First-principles data

BaLa₃Sr₄Zn₂ (#38)
functional: r²SCAN
mean La–neighbor distance (13 nearest neighbors): 3.811 angstrom